Calculations on holes in wurtzite ZnS (P63mc) with PBEsol on HSE06 bands + spin-orbit coupling yield a drift mobility along the a axis at 300 K of 44 cm²/Vs and a μ_drift (∥ c, 300 K) of 30 cm²/Vs.
Calculations on p-type conduction in chalcopyrite silver aluminum telluride with PBEsol on HSE06 bands + spin-orbit coupling yield a drift mobility along the a axis at 300 K of 190 cm²/Vs and a μ_drift (∥ c, 300 K) of 330 cm²/Vs.